{"formula": "Si–N scission of a water-solvated silicon nitride cluster (Si(NHSiH3)2(NH2)-NH2) by H3PO4 in combination with the H3O⁺ cation", "case": "extra explicit H2O: 3, etchant: 1 mol/L, preassociated, mechanism: associative", "xc": "LC-ωPBE-D3(BJ)/SMD//B3LYP-D4", "remark": "this method missed its lab check; ωB97M-V's Si-N barriers are far below those from measured etch rates", "largest free energy barrier at 25 °C measured from the reactants or any preceding minimum [kJ mol⁻¹]": 31.1, "log₁₀(k_TST/s⁻¹) per bond (25 °C, [preassociated etchant] = 1 M)": 7.4}
{"formula": "an adlayer of CH on Al-terminated NiAl(100)", "case": "1.0 nm² cell", "xc": "RPBE//rev-vdW-DF2", "remark": "not checked against measurements; lies above a mixture of thinner and denser layers in rev-vdW-DF2", "average formation energy per adsorbate at a coverage of 6.0 nm⁻², relative to gas-phase CH4 and H2 [eV]": 1.46}
{"formula": "amorphous Si3N4 functionalized with NH2 (4.3/nm²) and NH (4.3/nm²)", "case": "etch step (*N)3Si(NH2) + HF(g) → (*N)2SiF(NH2) + *NH (HF breaking the Si-N back bond, with a neighbouring group of the surface as the proton's relay), four-coordinate Si site, Si-N = 1.72/1.75/1.77/1.77 Å in the initial state, 1.77 Å bond dissociates, 1.16 nm² periodic cell", "xc": "RPBE//r2SCAN+rVV10", "remark": "r2SCAN+rVV10 missed its lab check on barriers; a barrierless path may exist; a higher saddle may lie on the way; its edge-sharing tetrahedra may be unusually reactive; one patch of a glass that a learned potential made; one site of one small amorphous model; the saddle covers only a later part of the step; the surface is metastable, as it has a lower form", "forward barrier from the adsorbed state [eV]": 2.26, "transition-state energy relative to the separated reactants [eV]": 1.62}
{"formula": "otherwise H-covered Si(110)", "case": "band of the Si-H stretch of SiH bonded to Ge and two Si (one mode per cell) beside the reacting site before the step BH3(g) → BH2* + H* (at two bonded surface atoms (bare Ge and bare Ge)), 1.3 nm² cell", "xc": "rev-vdW-DF2", "harmonic frequency [cm-1]": 2049}
{"formula": "transition state 2 of the aqueous SiF3-N(SiH3)2 + H3PO4 reaction (Si-N cleavage, silicon nitride cluster model)", "case": "1 further explicit water, etchant at 1 mol/L, associative path; at this point: H transfer", "xc": "ωB97M-V/SMD//B3LYP-D4", "Si–N(leaving group) Wiberg bond index": 0.62, "IAO charge on the central Si atom [e]": 1.98, "IAO-derived partial atomic charge on the N being displaced [e]": -1.23}
{"formula": "the gas-phase ligand exchange AlHCl2 + AlH3 → AlH2Cl + AlH2Cl", "xc": "PBE0-D3(BJ)//ωB97X-D3(BJ)", "remark": "not checked against measurements", "ΔrH(298 K) [kJ mol⁻¹]": -6.2}
{"formula": "hexagonal gallium mononitride", "case": "gold incorporated on the gallium sublattice, charge -1, spin 1/2, about C3v symmetry, nucleus: Ga with 4 N at 1.92 to 1.96 Å, 3.21 Å from the atom with the most spin, mean of 3 alike", "xc": "PBEsol on HSE06 geometries", "⁶⁹Ga quadrupole coupling constant [MHz]": 8.45, "Voronoi spin population of the atom [electrons]": 0.002}
{"formula": "an intermediate of the gas-phase protolysis WH2Cp2 + PH3 → WH(PH2)Cp2 + H2", "case": "singlet, whose only reacting bonds are the old W-H and the new W-P", "xc": "ωB97M-V//ωB97X-D3(BJ)", "remark": "not checked against measurements", "ΔH(298 K) relative to separated reactants [kJ mol⁻¹]": 178.5}
{"formula": "gaseous MoF2(OH)", "case": "name: difluoro(hydroxo)molybdenum", "xc": "G0W0@ωB97X-D3(BJ)//ωB97X-D3(BJ)", "remark": "not checked against measurements", "vertical ionization energy from occupied level 7 (counted from the HOMO, degenerate levels as one) [eV]": 14.6, "vertical ionization energy from occupied level 8 (counted from the HOMO, degenerate levels as one) [eV]": 15.0, "vertical ionization energy from occupied level 9 (counted from the HOMO, degenerate levels as one) [eV]": 15.2, "vertical ionization energy from occupied level 10 (counted from the HOMO, degenerate levels as one) [eV]": 15.7, "vertical ionization energy from occupied level 11 (counted from the HOMO, degenerate levels as one) [eV]": 16.0, "vertical ionization energy from occupied level 12 (counted from the HOMO, degenerate levels as one) [eV]": 17.7}
{"formula": "Ta2C (ditantalum carbide)", "sg": "P-3m1", "case": "vanadium interstitial migration", "xc": "RPBE on r2SCAN geometries", "remark": "not checked against measurements", "activation energy for migration within the (001) plane [eV]": 2.77, "upper bound on the migration barrier for three-dimensional diffusion [eV]": 4.06, "dissolution energy of V at the rate-limiting saddle point (reference: bulk vanadium) [eV]": 8.26}
{"formula": "clean Ge(001)-2×1", "case": "reaction SnH4(g) → SnH3* + H* (dissociative adsorption) at the two atoms of one dimer (bare Ge and bare Ge), 2.56 nm² cell", "xc": "r2SCAN+rVV10", "d(Sn-Ge) of the new bond, product [Å]": 2.61, "d(H-Ge) of the new bond, product [Å]": 1.54}
{"formula": "the third transition state in the aqueous cleavage of the Si-N bond of SiF3-N(SiH3)2 (a cluster model of silicon nitride) by F⁻", "case": "2 further explicit waters, etchant at 1 mol/L, associative path; at this point: 2 H transfers", "xc": "B3LYP-D4/C-PCM", "Si-N bond distance (bond to the leaving group) [Å]": 1.954, "absolute value of the imaginary frequency [cm-1]": 1331}
{"formula": "Ni2Al3", "sg": "P-3m1", "case": "S bound to the Al vacancy, minimum-energy Al position, S coordination: 5 Ni + 6 Al", "xc": "r2SCAN+rVV10 on rescaled r2SCAN geometries", "remark": "not checked against measurements; the lowest interstitial has a host atom off its site, which may take a high barrier to reach; in the undisturbed crystal it would dissolve less, bind to vacancies more strongly and perhaps move faster; includes the vacancy's move to another kind of site", "binding energy Eb between the vacancy and the S interstitial (zero-point vibrations omitted, positive if binding is favourable) [eV]": 3.04, "trapping energy of interstitial sulfur at the vacancy (positive if trapping is favourable, including r2SCAN zero-point energy) [eV]": 3.05}
{"formula": "IrO2", "sg": "P42/mnm", "case": "Zr migration by the vacancy mechanism, on Ir's site, paired with a vacancy of Ir", "xc": "r²SCAN", "remark": "not checked against measurements; a structure wasn't relaxed in its final electronic state; activation energies built on it missed their lab check", "Em along [001] [eV]": 4.96, "upper bound on the migration barrier for three-dimensional diffusion [eV]": 5.09, "highest transition-state energy among the impurity hops, referenced to the ground-state impurity–vacancy complex [eV]": 2.71}
{"formula": "bilayer of SnSSe (S-Sn-Se from the bottom) on SnSSe (Se-Sn-S from the bottom) midway between AcB CaB and AcB AbC stacking", "case": "bottom-up stacking notation, uppercase anions", "xc": "r2SCAN+rVV10", "remark": "not checked against measurements", "energy relative to AcB CaB stacking [meV per unit cell]": 19.09, "interlayer distance between facing atomic planes [Å]": 3.156}
{"formula": "corundum (aluminum(III) oxide)", "case": "defect pair of calcium incorporated on the aluminum sublattice and carbon incorporated on the aluminum sublattice, charge +1, spin 1/2, about C1 symmetry, nucleus: Al with 6 O at 1.80 to 2.00 Å, 1.8 Å from the atom with the most spin", "xc": "HSE06", "remark": "a lower, rearranged state exists; the isotropic part lacks core polarization", "a_iso(²⁷Al) [MHz]": -19.1, "²⁷Al dipolar hyperfine coupling b (A∥ = a_iso + 2b) [MHz]": 1.42}
{"formula": "the reaction SiI2* → SiI* + I* on Co/Si-terminated CoSi2(110)", "xc": "RPBE//rev-vdW-DF2", "remark": "not checked against measurements; an adsorbate has partly split", "energy change of the surface reaction, each species adsorbed on its own [eV]": -0.71}
{"formula": "Ge4SeS3", "sg": "P-1", "case": "Ga on Ge's site, an ordered alloy, on the 2i site with 3 S neighbours at a mean 2.44 Å", "xc": "HSE06", "remark": "a charge may not be stable; not checked against measurements", "(+/0) thermodynamic transition level above the valence band edge [eV]": 0.35, "(+/0) thermodynamic transition level below the conduction band edge [eV]": 1.29, "(0/-) thermodynamic transition level above the valence band edge [eV]": 0.56, "(0/-) thermodynamic transition level below the conduction band edge [eV]": 1.08}
{"formula": "one antimony atom adsorbed on a 1T-phase PtSe2 monolayer", "xc": "r2SCAN+rVV10", "remark": "this method missed its lab check on barriers; may depend on the cell and k-mesh", "adatom migration barrier for hopping in the most favorable direction [eV]": 0.747}
{"formula": "Ga-Zn-O in the amorphous phase (Ga:Zn at. ratio 2:1)", "case": "Zn atom (bonded to 4 O; 2.38 Å from the defect) at an O vacancy (charge 0; the missing O was bonded to 2 Ga and 1 Zn; nearest metals Ga at 1.4 Å, Ga at 1.6 Å, Zn at 2.4 Å, Ga at 3.1 Å and Ga at 3.3 Å)", "xc": "HSE06 on r2SCAN geometries", "remark": "such values missed their lab check; a learned potential made the glass", "⁶⁷Zn quadrupolar coupling constant C_Q [MHz]": -27.5}
{"formula": "4H-carborundum", "case": "defect pair of chlorine incorporated on the carbon sublattice and boron incorporated on the carbon sublattice, 4H polytype, charge +1, spin 1/2, on the hexagonal site of C and the quasi-cubic site of C, about Cs symmetry, nucleus: Si with 4 C at 1.88 to 1.91 Å and 1 Si at 2.62 Å, 2.62 Å from the atom with the most spin, mean of 2 alike", "xc": "PBEsol on HSE06 geometries", "remark": "the isotropic part lacks core polarization", "²⁹Si isotropic hyperfine coupling constant [MHz]": -28.6, "anisotropic ²⁹Si hyperfine constant b (A∥ = a + 2b) [MHz]": -1.23}
{"formula": "oxidative addition CoH(PF3)3(g) + NH3(g) → CoH2(NH2)(PF3)3(g)", "xc": "r2SCAN-D4//ωB97X-D3(BJ)", "remark": "the same calculation in ωB97M-V missed its lab check on transition metals' reaction enthalpies; a species has a lower, rearranged form; the path may end in a higher isomer of the product; a species is a high-lying quintet, not what would really form", "ΔrH(298 K) [kJ mol⁻¹]": 294.8}
{"formula": "the reaction Ru(CH2CHCHCH2)(PhEt)* → Ru(CH2CHCHCH)(PhEt)* + H* on Ru(10-15) precovered with 5.9 CO per nm²", "case": "1.69 nm² cell, PhEt: ethylbenzene", "xc": "r2SCAN+rVV10//rev-vdW-DF2", "remark": "the same calculation in rev-vdW-DF2 missed its lab check on clean surfaces' barriers; an adsorbed state may be short-lived", "intrinsic activation energy of the surface step, from the adsorbed reactant [eV]": 0.59}
{"formula": "pristine Mo(110)", "case": "band of the Si-Cl stretch of Cl bonded to Mo and Si (mixed with the Mo-Si stretch of Si bonded to three Cl and Mo; one mode per cell) at the reacting site after the step SiCl4 → SiCl3* + Cl*, cell covering 1.1 square nanometres", "xc": "r2SCAN+rVV10", "remark": "such values missed their lab check in r2SCAN+rVV10; the product may have lower forms", "harmonic frequency [cm-1]": 389}